DFT results

Q: What does LDA give for TaNbTe5 [Pm] (remark: doubtful: it includes the strain energy of another functional's geometry)?
A: The energy of formation is 0.0 eV per atom.

Q: What does MS2 give for ordered In0.75Ga0.125Al0.125As [Pm] (remark: doubtful: it includes the strain energy of another functional's geometry)?
A: The energy of formation is -0.3 eV per atom.

Q: What does GGA-PBE give for Th2Zn17-type Sm2Fe15Al2 [R-3m]?
A: The energy of formation is -0.1 eV per atom.

Task: estimate the PET-OMAD-S (machine-learned potential) result for Hf1 Mg4 N4 [P-43m].
Answer: energy of formation -0.8 eV per atom